With PBE, we obtain for V_Be⁰ (site 3 of 3) in Be₅Pd (space group Cm) (biaxially strained by -0.5% in the (110) plane, cell of 36 atoms) a density of states within about 0.4 eV of the Fermi level of 0.148 states/eV per atom. Calculations on P substituting for Te (10-fold site) in K5Te3 (space group P-1) (1 in 12) with revPBE (remark: doubtful: the moment doesn't fit the electron count, so bands are partly filled on this k-mesh) yield a net spin moment of the cell of 2 μB and a largest spin moment on one atom of 1.433 μB. Calculations on Zn3AlGaO6 (space group R3m) with PBE yield a lattice constant a of 3.190 Å and a lattice constant c of 41.93 Å. With PBE+D3, we obtain for a 2D sheet of BiSbSeTe₂ (space group C2/m) (thickness of 2 layers) an electron affinity of 4.48 eV. Calculations on InGaZnO4 (space group R3m) with PBEsol yield a volume of 11.6 Å³ per atom. With PET-OMAD-S (machine-learned potential), we obtain for GeCSi4 (space group P-1) a shear modulus (Hill average) of 67.07 GPa, a Young's modulus (Hill average) of 167.1 GPa, a highest zone-centre vibration of the computed cell of 730.8 cm⁻¹, a Poisson's ratio (Hill average) of 0.245, a Vickers hardness (empirical estimate) of 10.13 GPa and a longitudinal speed of sound in a polycrystal of 7.788 km/s. With PBEsol, we obtain for NaBi₃ (space group P6₃/mmc) a lattice constant a of 6.954 Å and a lattice constant c of 5.592 Å. Calculations on La2B4O8BrCl (space group P1) with r2SCAN yield a formation energy of -2.96 eV per atom. With PBE, we obtain for a sheet of SnGeSb4Te8 (remark: doubtful: it includes the strain energy of another functional's geometry) a formation energy of -0.12 eV per atom. Calculations on a sheet of Pb3SnO4 (space group Pmm2) (1 layer) with rev-vdW-DF2 yield a mean distance to the nearest neighbour of 2.265 Å, a height between the outermost atoms of 2.446 Å, a lattice constant a of 4.134 Å and a lattice constant b of 7.512 Å. With PBEsol, we obtain for a (010)-oriented surface of Ca₂Cu (space group Pnma) (8.3 Å thick) a work function of 2.99 eV. With SevenNet-0+D3(BJ) (machine-learned potential), we obtain for Hᵢ⁰ in NaLiNb₂O₆ (space group R3) (40-atom supercell, elemental reference states) a formation energy of -0.29 eV.